Simulation summary

At the r²SCAN0 level, Sr26InO27 (Fm-3m) shows a computed bandgap of 1.98 eV.
At the r²SCAN level, the (331) surface of CsGaO2 (Fd-3m) (remark: perhaps lowered by a distortion) shows a surface energy of 0.79 J/m².
At the r²SCAN level, orthorhombic Ba2SiO4 (Pnma) shows a ρ_calc of 5.44 g cm⁻³, an energy above the convex hull of competing phases of -76 meV per atom and a cohesive energy (E_coh) of 6.12 eV/atom. In the lab, it shows a density of 5.48 g/cm³ (Eu2+-activated phosphor).
According to r²SCAN, Ti6ZnGa (211) (Pm-3) has a surface energy of 1.96 J/m².
According to r²SCAN, PdCd3 (I4/mmm) has a ρ_calc of 9.93 g cm⁻³, an energy above the convex hull of competing phases of 22 meV per atom, a cohesive energy (E_coh) of 2.08 eV/atom and a DOS at the Fermi level of 0.27 per eV per atom.
At the r²SCAN level, Ti2NbSi (Cmcm) shows a formation energy of -0.51 eV/atom.
At the r²SCAN+rVV10 level, CaZn2As2 (10-11) (P-3m1) (remark: about 0.4 eV more on a face of like energy) shows an electron affinity (semilocal DFT) of 2.94 eV and a semilocal ionisation potential IP = E_vac − EV of 3.89 eV.
At the r²SCAN+rVV10 level, CoIn2 (Fddd) (remark: the magnetic order is undecided) shows a net magnetization of 0.00 μB/atom.